DFT results

formula  space group  system  theory  remark  result
GeSi2C2Sn  P3m1, trigonal  -  MS2  doubtful: it includes the strain energy of another functional's geometry  formation energy 0.12 eV per atom
TiSiC2  P63mc, hexagonal  -  PET-OMat-S+D3(BJ) (machine-learned potential)  -  shear modulus (Hill average) 77.12 GPa; Young's modulus (Hill average) 203.2 GPa; elastic constant C11 334.9 GPa; elastic constant C12 110.2 GPa; elastic constant C13 129.7 GPa; elastic constant C33 262.6 GPa
Ge3Si  P-6m2, hexagonal  under uniaxial strain of -2% in the [0001] direction  PET-OMAD-S (machine-learned potential)  without LO-TO splitting  highest zone-center phonon frequency 457 cm⁻¹
alpha-quartz silicon(IV) oxide  P3121, trigonal  under biaxial strain of -1% in the (0001) plane  r2SCAN+rVV10  doubtful  hole mass (harmonic mean over directions) 3.382 m_e